CsKNaP [P-3m1] by DFT-LDA (remark: doubtful: it relaxed to a cell whose proportions differ from the given one's by over 8%) -> mean electron mass 0.16 electron masses
MgCd2ZnTe4 [R3m] by r2SCAN meta-GGA -> mean electron mass 0.13 electron masses
RbKZn2F6 [Fm-3m] by mBJ -> mean electron mass 0.55 electron masses
Pb2SeBr2 [R-3m] by r2SCAN+rVV10 -> mean electron mass 0.28 electron masses
Al7N2P5 [R3m] by r2SCAN meta-GGA -> mean electron mass 0.27 electron masses
NbOIBr2 [C2] by HSE06+D3(BJ) -> mean electron mass 4.64 electron masses
BaCaAg2P2 [P-3m1] by r2SCAN meta-GGA (remark: doubtful: the gap is so narrow that the bands may be inverted) -> mean electron mass 0.62 electron masses
K2BaW2O8 [R-3m] by DFT (PBEsol) -> mean electron mass 0.50 electron masses